DFT results

TiAu4 [Pnma]; SG4; mean density of states in a window of roughly ±0.4 eV centred on E_F 0.452 states/eV per atom
In3Se4 [R-3m]; r²SCAN-L; mean density of states in a window of roughly ±0.2 eV centred on E_F 0.164 states/eV per atom
V2FeCo3 [C2], (001) plane strained biaxially by +1.5%; PET-OMat-S (machine-learned potential); cell volume per atom 11.7 Å³ per atom
MgCd2Y3Au2Ag [Amm2], Amm2 configuration, 67% heteroatomic pairs; TM; mean density of states in a window of roughly ±0.4 eV centred on E_F 0.673 states/eV per atom